Simulation summary

compound  symmetry  case  theory  remark  result
MgIn<sub>8</sub>  I4/mmm  -  WC  doubtful  density of states within about 0.4 eV of the Fermi level 0.460 states/eV per atom
HfSeTe  C2/m  neutral Hf interstitial, 36-atom cell  r2SCAN+D3(BJ)  -  largest shift of a host atom 0.143 Å